Calculated properties

Compound & Symmetry & Functional & Net magnetic moment [μB per atom] \\
\hline
Li4 Mo1 O6 Ti1 & #5 & r2SCAN+U & 0.0 \\
RbNa2CeF6 & R3 & r2SCAN+U & 0.1 \\